First-principles data

1. BaPdMnGa (space group Cm): DFT (r2SCAN) magnetization M 1.0 μB per atom
2. Sr$_2$CaI$_6$ (space group C2/m), ultrathin sheet, 1-layer: DFT (LDA) EA 3.1 eV